4H-SiC, Cl–Al defect pair (Cl$_\text{C}$–Al$_\text{Si}$), 4H polytype, charge -1, spin 1/2, on the hexagonal site of C and the quasi-cubic site of Si, about C1 symmetry, nucleus: Cl with 2 Si at 2.17 to 2.47 Å and 1 Al at 2.25 Å, part of the defect, 2.47 Å from the atom with the most spin by PBEsol on HSE06 geometries → eQV_zz/h for ³⁵Cl -16.0 MHz, N↑ − N↓ in the atom's Voronoi cell 0.017 electrons
β-Ga$_2$O$_3$, Mg–Cl defect pair (Mg$_\text{Ga}$–Cl$_\text{O}$), charge +1, spin 1/2, on the O site with 3 Ga at a mean 1.91 Å and the Ga site with 6 O at a mean 2.00 Å, about C1 symmetry, nucleus: Cl with 2 Ga at 2.24 to 2.40 Å and 1 Mg at 2.40 Å, part of the defect, 3.14 Å from the atom with the most spin by DD-PBE0 on HSE06 geometries → eQV_zz/h for ³⁵Cl -19.1 MHz, N↑ − N↓ in the atom's Voronoi cell -0.001 electrons
diamond cubic Si [Fd-3m], interstitial Cl, charge 0, spin 1/2, about C2 symmetry, nucleus: Cl with 2 Si at 2.17 Å, part of the defect, 2.17 Å from the atom with the most spin by HSE (remark: the cell is far too small for this state; sensitive to the k-mesh) → eQV_zz/h for ³⁵Cl -34.6 MHz, η$_Q$ 0.59, N↑ − N↓ in the atom's Voronoi cell 0.006 electrons, N$_s$↑ − N$_s$↓ in the atom's PAW sphere 0.005 electrons, p-projected spin magnetization within the atom's PAW sphere -0.005 electrons
alpha-Al2O3 [R-3c], Cl on O's site next to F on O's site, charge +1, spin 1/2, about C1 symmetry, nucleus: Cl with 4 Al at 2.17 to 2.30 Å, part of the defect, 3.86 Å from the atom with the most spin by HSE (remark: this charge is never the stable one) → eQV_zz/h for ³⁵Cl 15.5 MHz, η$_Q$ 0.55, N↑ − N↓ in the atom's Voronoi cell 0.024 electrons, N$_s$↑ − N$_s$↓ in the atom's PAW sphere 0.004 electrons, p-projected spin magnetization within the atom's PAW sphere 0.004 electrons, d contribution to the site's PAW-sphere spin magnetisation 0.008 electrons